Simulation summary

crystal	system	functional	remark	lower limit of the base-10 logarithm of the rate of uptake on TiN(100) relative to that on SiO2 at 150 °C	lower limit of the base-10 logarithm of the rate of uptake on TiN(100) relative to that on SiO2 at 250 °C	lower limit of the base-10 logarithm of the rate of uptake on TiN(100) relative to that on SiO2 at 350 °C	log10(r_TiN(100)/r_SiO2) upper bound (150 °C)	log10(r_TiN(100)/r_SiO2) upper bound (250 °C)	log10(r_TiN(100)/r_SiO2) upper bound (350 °C)
clean TiN(100) vs. a-SiO2 with 4.1 OH/nm²	initial uptake of tricarbonyl(trimethylenemethane)ruthenium after the inhibitor aniline (100 Pa; a layer with a one-molecule gap in each cell wherever it stays), 10 Pa precursor partial pressure	transition-state theory on r²SCAN+rVV10 (no better than guessing on published processes)	this method missed its lab check on sticking probabilities; first steps on ideal surfaces, not a film's selectivity; one patch of a glass that a learned potential made; the limits are for a further step that takes 1 s or no time; the reference surface relaxed to a lower form; the slab has a lower form; this approach missed its lab check on selectivity; uptake on TiN(100) is rough	-11.4	-11.5	-11.5	-1.3	0.3	2.2